With PBEsol, we obtain for Cd₃Zn₃SeTe₅ (space group No. 156) (at p = 2 GPa) a computed min. direct gap of 0.257 eV.